{"compound": "gadolinium orthoaluminate (GdAlO3)", "space_group": "Imma, #74", "system": "(001)-oriented surface, terminated by a half-occupied layer of O, with O beneath, from the bulk band edges", "method": "HSE06", "ionization energy [eV]": 7.9}
{"compound": "NiIr3O6", "space_group": "P2/m", "system": "(001) surface, ending in 2 O over NiIr and, on the other side, ending in Ir2O2 over 2 O", "method": "r2SCAN", "mean surface energy [J/m²]": 1.72, "mean tensile surface stress averaged over directions [N/m]": 0.0}
{"compound": "Cu1 Nb1 O3", "space_group": "C2/m, #12", "system": "H interstitial defect, growth conditions most conducive to defect formation", "method": "r²SCAN with HSE06 band edges", "formation energy with Fermi level at valence band top (charge +1) [eV]": -0.51, "formation energy with Fermi level at valence band top (charge 0) [eV]": 1.22, "formation energy with Fermi level at valence band top (charge -1) [eV]": 3.48}
{"compound": "(100) Bi5 Ir2 O12 surface", "space_group": "C2/m, #12", "system": "terminated by 2 Bi, with 2 O beneath", "method": "r2SCAN", "surface energy [J/m²]": 0.6}
{"compound": "stannite Cu2MnSnSe4", "space_group": "I-42m", "method": "r2SCAN", "formation energy [eV per atom]": -0.5}
{"compound": "GdV2Al20", "space_group": "Fd-3m", "system": "(100) surface, ending in 2 Al over GdAl4", "method": "r2SCAN", "work function [eV]": 4.2}
{"compound": "(10-11) Ba2 O6 Te1 Zn1 surface", "space_group": "R-3m, #166", "system": "terminated by a half-occupied layer of Te, with ZnO2 beneath, from the bulk band edges", "method": "HSE06", "electron affinity [eV]": 2.4}
{"compound": "half-Heusler yttrium platinum antimonide", "system": "Te-for-Sb substitution", "method": "HSE06", "remark": "further charges may be stable", "transition level above valence band (+1/0) [eV]": 0.79, "transition level below conduction band (+1/0) [eV]": 0.00}
{"compound": "(110) Mg1 O2 Zn1 surface", "space_group": "Pna2_1, #33", "system": "ZnO-terminated, with MgO beneath, from the bulk band edges", "method": "r2SCAN", "ionization energy [eV]": 6.1}
{"compound": "Ca3 O1 Si1", "space_group": "Imma, #74", "system": "Si-on-O antisite, growth conditions most conducive to defect formation", "method": "r²SCAN with HSE06 band edges", "remark": "further charges may be stable", "formation energy with Fermi level in mid gap [eV]": 3.91}
{"compound": "(100) Au1 Bi1 K2 surface", "space_group": "Cmcm, #63", "system": "K-terminated, with AuBi beneath, from the bulk band edges", "method": "r²SCAN+rVV10", "ionization energy [eV]": 2.0}
{"compound": "(210) Pt1 Si1 Zr1 surface", "space_group": "Pnma, #62", "system": "Si-terminated, with Zr beneath", "method": "r2SCAN", "surface energy [J/m²]": 1.9}
{"compound": "rubidium dihydrogen phosphite (RbH2PO3)", "space_group": "P2_1/c, #14", "system": "Rb-site vacancy, 4e (0.4, 0.24, 0.49)", "method": "r²SCAN with HSE06 band edges", "remark": "further charges may be stable", "unpaired electrons (charge 0)": 1, "unpaired electrons (charge -1)": 0.00}
{"compound": "wurtzite-stannite Cu2CdGeS4", "space_group": "Pmn21", "system": "(120) surface, ending in Ge over CuS, from the bulk band edges", "method": "r2SCAN", "ionization energy [eV]": 5.2}
{"compound": "zinc blende SiGe", "system": "B-Ga pair (B_Si–Ga_Si), chemically ordered alloy", "method": "r2SCAN", "remark": "B_Si–Ga_Si(-2) can rearrange into a lower defect", "lowest energy found relative to the nearest pair (charge -2, 5.55 Å apart) [eV]": -0.07}
{"compound": "vacancy-ordered double perovskite rubidium hexachloropalladate(IV)", "system": "(110)-oriented surface, terminated by 2 Cl, with Rb2PdCl2 beneath", "method": "r²SCAN+rVV10", "outer atoms move out from slab middle (Cl) [Å]": -0.04}